Calculated properties

GaN: GaN with 2 N added, in charge state +1, structure 485e48 was studied in PBEsol, where its energy from the start equals -0.72 eV.
Within PBEsol, In2O3: In2O3 with 1 Ga, 1 O and 1 H added, and 1 In removed, in charge state +1, structure cf05d5 is found to have an energy from the start of 0.14 eV.
Within PBEsol, HfO2: polar orthorhombic HfO2 with 5 H added, in charge state +1, structure 3bba65 is found to have an energy from the start of -0.59 eV.
Si: silicon with 1 N and 2 S added, and 4 Si removed, in charge state +1, structure f0fcea was studied in PBEsol, where its energy from the start equals -0.52 eV.
Within PBEsol, ZrO2: monoclinic ZrO2 with 1 N, 1 Ti and 1 H added, and 1 Zr removed, in charge state −2, structure f84947 is found to have an energy from the start of -2.53 eV.
Within PBEsol, SiO2: α-quartz with 1 C and 3 N added, and 2 O removed, structure e432fb is found to have an energy from the start of -0.07 eV.
Within PBEsol, Al2O3: the α-Al2O3(0001) surface with 2 Al and 2 F added, and 1 O removed, structure 8531f0 is found to have an energy from the start of 0.32 eV.
SiC: 4H-SiC with 2 C and 1 O added, and 1 Si removed, in charge state −1, structure ad5ee1 was studied in PBEsol, where its energy from the start equals 0.50 eV.
Within PBEsol, CdTe: CdTe with 1 In and 1 P added, and 1 Cd and 2 Te removed, in charge state −2, structure c196c7 is found to have an energy from the start of -0.34 eV.
Within DFT-r2SCAN, BN: monolayer hexagonal BN with 2 B and 2 O added, and 1 N removed, structure fc8a4b is found to have an energy from the start of -3.80 eV.
MoTe2: monolayer MoTe2 with 1 N, 1 O and 1 H added, and 1 Mo removed, structure a62188 was studied in PBEsol, where its energy from the start equals -2.88 eV.
TiN: the TiN(001) surface with 1 Hf, 1 N and 2 H added, structure 2adc39 was studied in DFT-r2SCAN, where its energy from the start equals -5.81 eV.
MgO: MgO with 1 B and 1 N added, and 2 Mg and 1 O removed, in charge state −2, structure 2877aa was studied in PBEsol, where its energy from the start equals -0.45 eV.
Within PBEsol, AlN: AlN with 2 B and 1 Si added, and 2 Al removed, in charge state +2, structure a2893c is found to have an energy from the start of -2.54 eV.